Simulation summary

rhombohedral Ca1 F6 Mn1 [R$\bar{3}$], -1.5% uniaxial deformation along [0001]; HSE06; average lateral strain 0.724 %
rhombohedral S1 Se3 Sn4 [R$\bar{3}$m], -2.4% uniaxial deformation along [1$\bar{1}$00]; r2SCAN; average lateral strain 0.767 %